compound	symmetry	system	functional	remark	ionization potential [eV]	measured
tetragonal La3CrN5(101) slab	I4/mcm, no. 140	top layer half a layer of N, then N and La, from the bulk band edges	HSE06	-	4.1	-
orthorhombic BaSbO2Cl(110) slab	Cmcm, no. 63	top layer Ba, then Cl, from the bulk band edges	HSE06	-	4.3	-
tetragonal CdBe4Te5(100) slab	I-4m2, no. 119	top layer CdBe4Te5, then CdBe4Te5, from the bulk band edges	r2SCAN+rVV10	-	5.2	-
orthorhombic CuInSeS(110) slab	I212121, no. 24	top layer Se, then CuIn, from the bulk band edges	r²SCAN	-	5.1	-
K2CuNbS4	Fddd	(010) surface, ending in 2 S over K2CuNb, from the bulk band edges	r2SCAN+rVV10	-	5.5	-
monoclinic RbCuCl3 (rubidium copper trichloride)	C2/c, no. 15	(110)-oriented surface, top layer RbCl, then Rb, from the bulk band edges	r²SCAN	-	5.8	-
Sr2TmTaO6	P21/c	(001) surface, ending in 2 O over TmTa, from the bulk band edges	r²SCAN	4f levels left out	6.0	-
Sr3Zr2O7	I4/mmm	(110) surface, ending in half a plane of O over Sr3Zr2O3, from the bulk band edges	HSE06	-	6.5	-
monoclinic AgS2O6F2 (silver(II) fluorosulfate)	P21/c, no. 14	(100)-oriented surface, top layer O, then SO, from the bulk band edges	HSE06	-	9.6	-
monoclinic BaNi2S4(001) slab	P21/m, no. 11	top layer half a layer of BaS, then S, from the bulk band edges	HSE06	-	5.2	-
rhombohedral Ca4NiO6(10-11) slab	R-3c, no. 167	top layer Ca, then O, from the bulk band edges	r2SCAN+U	-	5.1	-
tetragonal ordered AgGa0.5Al0.5Te2(110) slab	I-4, no. 82	top layer Te, then AgGa, from the bulk band edges	r2SCAN+rVV10	-	5.2	-
α-cristobalite silica(001) slab	P41212, no. 92	top layer O, then Si, from the bulk band edges	HSE06	-	10.8	SiO2 (amorphous): ionisation energy 9.4 eV
orthorhombic CuSO4 (copper sulfate)	Pnma, no. 62	(010)-oriented surface, top layer half a layer of O, then half a layer of SO2, half a layer of O and Cu, from the bulk band edges	r²SCAN	-	8.8	-
kagome-staircase nickel orthovanadate(010) slab	-	top layer half a layer of O, then NiVO2, from the bulk band edges	HSE06	-	8.7	-
tetragonal ordered Mg0.25Cd0.5Zn0.25Se(110) slab	I-4, no. 82	top layer CdZnSe2, then Se, from the bulk band edges	HSE06	-	6.5	-